GaInPd₂Ti₂ (P6̄m2) was studied in r2SCAN meta-GGA, where its formation energy equals -0.56 eV/atom.

PtHgCl₆ (C2/m) (+3% axial strain in the [001] direction) was studied in r2SCAN meta-GGA, where its calculated band gap equals 1.52 eV.